Simulation summary

TiNi2Ga in No. 123 was studied in HSE06, where its average DOS within approximately ±0.4 eV of the Fermi level equals 0.479 states/eV per atom.